compound; system; theory; remark; core-level Hf 4f7/2 binding-energy shift (relative to the substrate's own line) [eV]; initial-state part of the Hf 4f7/2 shift (relative to the substrate's own line) [eV]; final-state (screening) part of the Hf 4f7/2 shift (relative to the substrate's own line) [eV]
clean (001) face of HfO2 in the monoclinic phase; "surface Hf atom (bonded to 6 O, and to O of the adsorbate; 1.2 Å below the adsorbate-free surface's top heavy atom) beside intact adsorbed HCOOH, coverage 0.95 per nm²"; r2SCAN ΔSCF on r2SCAN+rVV10 geometries; "its lab check passed, but had no case like this; the surface is metastable, as it has a lower form; at best metastable, as a reacted form is lower; a bond of the surface opens; less sure for a transition metal in a compound"; 0.15; -0.05; 0.20